DFT results

When Ta incorporated on the vanadium sublattice (site 3 of 4) in triclinic AgVO3 (P1) (1/8 substitution) is calculated with HSE06 hybrid DFT (remark: doubtful: the cells may differ in a second way, such as a distortion that only some of them made, so their differences needn't come from the stated change), the theoretical largest Eg near the Fermi energy is 3.207 eV and the theoretical ε(lowest unoccupied) − ε(highest occupied) is 3.207 eV.
When Ca2RuAg3O6 (C2/m) is calculated with r2SCAN0 (remark: not the ground state), the theoretical largest Eg near the Fermi energy is 2.694 eV, the theoretical ε(lowest unoccupied) − ε(highest occupied) is 2.694 eV and the largest single-site spin moment (m_max) is 1.987 μB.
We ran DFT (PBEsol) on monoclinic PbAl2TiO6 (C2/c) and found that its theoretical largest Eg near the Fermi energy is 3.458 eV and its theoretical ε(lowest unoccupied) − ε(highest occupied) is 3.458 eV.
When vanadium incorporated on the Hf sublattice in monoclinic ordered Hf0.5Zr0.25Ti0.25Se2 (C2/m) (1/8 substitution) is calculated with HSE06+D3(BJ), the theoretical largest Eg near the Fermi energy is 0.430 eV, the total magnetic moment per cell is 1 μB and the largest single-site spin moment (m_max) is 1.891 μB.